First-principles data

crystal; space group; case; theory; remark; total energy per atom referenced to the wurtzite (B4) structure [meV atom⁻¹]
GaSb; Cmcm; -; DFT (LDA); doubtful: it includes the strain energy of another functional's geometry; 122.3
rock-salt zinc monosulfide; Fm-3m; started as rocksalt; CHGNet 0.3.0 (machine-learned potential); -; 296.9